Compound; Space group; System; Functional; Remark; Result; experiment
tetragonal ordered Sn0.5Ge3.5C; I-4m2, no. 119; -; HSE06; -; computed band gap 0.00 eV; -
FeAu2Rh; I-4m2; at 4 GPa; r2SCAN; -; magnetic moment 1.04 μB/atom; -
tetragonal GeO2 (germanium(IV) oxide); I4/m, no. 87; -; r²SCAN+rVV10; doubtful: it includes the strain energy of another functional's geometry; formation energy -1.81 eV/atom; GeO2 (quartz form, P3121): formation enthalpy -540.1 kJ/mol (298 K)
LiNbO3-type zinc metagermanate; -; shear strain of +5.4% between the [1-100] and [11-20] directions; MACE-MPA-0 (machine-learned potential); -; "energy relative to the unstrained cell 9.054 meV/atom; shear stress 5.405 GPa"; -
monoclinic Sc2InGaN4; C2/m, no. 12; -; PET-OMAD-S+D3(BJ) (machine-learned potential); -; volume 10.8 Å³/atom; -
tetragonal AgReO4 (silver(I) perrhenate); I-4, no. 82; -; PBEsol; -; "shear modulus (Hill average) 0.95 GPa; Young's modulus (Hill average) 2.57 GPa; elastic constant C11 4.78 GPa; elastic constant C12 0.60 GPa; elastic constant C13 3.06 GPa"; -
tetragonal MgScHf; I4mm, no. 107; -; PET-MAD-S 1.6 (machine-learned potential); -; "elastic constant C44 50.23 GPa; Poisson's ratio (Hill average) 0.290; longitudinal speed of sound in a polycrystal 3.896 km/s; transverse speed of sound in a polycrystal 2.118 km/s; elastic Debye temperature 247.8 K"; -
Cd8SeTe7; P-4m2; -; PBEsol; doubtful; "mean lattice thermal conductivity at 300 K 4.513 W/(m K); lattice thermal conductivity across the c axis at 300 K 4.500 W/(m K); lattice thermal conductivity along the c axis at 300 K 4.538 W/(m K); mean lattice thermal conductivity at 300 K with a single isotope of each element 4.566 W/(m K)"; -
NbRhSn; F-43m; -; PBEsol+DMFT; -; computed band gap 0.69 eV; -
monoclinic ordered Zr0.5Ti0.5Se2; P2/m, no. 10; -; r²SCAN+rVV10; doubtful: the gap is so narrow that the bands may be crossed or inverted; computed smallest direct gap 0.241 eV; -
orthorhombic TaV5Sn6; Immm, no. 71; -; r2SCAN; -; "density of states within about 0.4 eV of the Fermi level 0.674 states/eV per atom; highest zone-centre vibration of the computed cell 310.4 cm⁻¹; energy of mixing from VSn and TaSn in the P6/mmm structure 13.44 meV/atom"; -
rhombohedral BaCuSn2; R-3m, no. 166; -; MACE-MPA-0 (machine-learned potential); -; volume 28.7 Å³/atom; -